Crystal, Space group, Case, Theory, Average P–O bond length over 3 bonds to the defect P [Å]
α-quartz SiO2, P3221, "P on Si's site next to a vacancy of O, charge +1, C1 symmetry", PBEsol at r2SCAN's lattice, 1.565
α-Al2O3, R-3c, "P on Al's site, charge +2, C3 symmetry", PBEsol at r2SCAN's lattice, 1.695